Calculated properties

- TaCu4Zn5 in P4/mmm: GGA-PBEsol N(E) within ~0.4 eV of EF 0.300 states/eV per atom
- GeAs₂Te₄ in R3̄m, #166, point defect Cl_Ge, substitution level 1/4: optB88-vdW computed largest gap near EF 0.273 eV, computed electronic gap between occupied and empty levels 0.000 eV
- Ti₃V₂Al in Cmmm, #65: vdW-DF2 mean atomic volume 16.2 Å³/atom
- CsRbCdNiF6 in F-43m: r²SCAN (remark: not the ground state) polycrystalline transverse sound velocity 2.576 km/s, Debye temperature from elastic constants 342.4 K
- Hf₂TaSi₂ in P4/mbm, #127, (100)-oriented surface, 13.6-Å-thick slab: r²SCAN vacuum work function 3.98 eV
- CoAl₅ in P3̄m1, #164, (101̄0)-oriented surface, 4.9-Å-thick slab: HSE (remark: doubtful: it includes the strain energy of another functional's geometry) surface energy 1.06 J/m²
- Ga3B5N4As4 in Cm, neutral Ga-on-As antisite (site 3 of 4), 32-atom cell: rev-vdW-DF2 N(E) within ~0.4 eV of EF 0.097 states/eV per atom
- Ta₂Cr₃Fe in R3̄m, #166: GGA-PBEsol N(E) within ~0.4 eV of EF 1.268 states/eV per atom, spin polarization near EF 7.06 %, maximum spin magnetic moment on a single atom 0.863 μ_B
- InSe (indium monoselenide) in R3̄m, #166: rev-vdW-DF2 (remark: doubtful: the gap is so narrow that the bands may be crossed or inverted) computed bandgap 0.14 eV; vs experiment: InSe (phase not stated): band gap = 1.2 eV
- SnGe2Se2Te in Cmc21, (110) surface, 17.1 Å film: HLE17 computed minimum direct energy gap 1.354 eV
- PdNi₃ in R3̄m, #166, (112̄0)-oriented surface, 5.1-Å-thick slab: PBEsol+DMFT max. long-lived d moment (PM state) 0.790 μ_B, max. instantaneous d moment 1.043 μ_B, effective mass enhancement 3.612
- CdHg2Zn2Se5 in I-4m2: HSE unit cell dimension a 4.213 Å, cell length c 30.10 Å, ρ 6.459 g/cc, nearest-neighbor distance averaged over all atoms 2.572 Å, shortest interatomic distance 2.494 Å